Compound	Symmetry	Case	Functional	Remark	Result
Na4Br3Cl	Pm-3m, no. 221	+1% biaxial strain in the (001) plane	r2SCAN	-	volume 25 A^3/atom
Ga8Te2Se3S3	Cm, no. 8	-	PBEsol+D3(BJ)	-	conduction-band effective mass 0.16 m₀
LaNiHgSi	Cmmm, no. 65	-	PBE	-	density of electronic states g(E) within roughly 0.2 eV on either side of the Fermi level 0.682 states/eV per atom
h-BN	P63/mmc	-1.6% uniaxial strain along [11-20]	GFN1-xTB (tight binding)	doubtful	hole effective mass mh* harmonically averaged over directions 1.238 m₀